First-principles data

crystal  space group  case  functional  remark  result  expt.
CoPtCuAl5  -  (110) film, about 8 Å thick, with Ni for the outermost Al  GGA-PBEsol  -  mean distance to the nearest neighbour 2.388 Å; height between the outermost atoms 7.111 Å; distance from a replaced site to the nearest atom of the rest of the film 2.313 Å  -
famatinite Cu3SbS4  I-42m  Re substituting for Cu (site 1 of 2), 1 in 12  DFT-LDA  -  density of states within about 0.4 eV of the Fermi level 0.340 states/eV per atom  -
mercury zinc selenide Hg$_{3}$ZnSe$_{4}$  I-42m  -  PET-OMat-S (machine-learned potential)  -  shear modulus (Hill average) 16.82 GPa; Young's modulus (Hill average) 44.84 GPa; elastic constant C11 57.62 GPa; elastic constant C12 38.46 GPa; elastic constant C13 38.22 GPa; elastic constant C33 57.03 GPa  -
h-boron nitride  P6$_{3}$/mmc  Co incorporated on the B sublattice (CoB), on 1 of 24 sublattice sites  DFT-LDA  doubtful  theoretical widest gap near the Fermi level 1.190 eV  undoped BN (hexagonal, P63/mmc): band gap = 6.4 eV (approximate)